DFT results

Formula; Case; Method; Remark; Equilibrium charge state for E_F = E_VBM of a-InGaZn4O7 [e]
N replacing O near the interface of an amorphous HfO2 layer on amorphous InGaZn4O7; 2.7 Å into the amorphous InGaZn4O7 from interface 1; HISS; "one site in one model; shallow levels aren't counted; includes a wider rearrangement of the stack; a more oxidized form may be more stable; its depth differs with its charge"; 5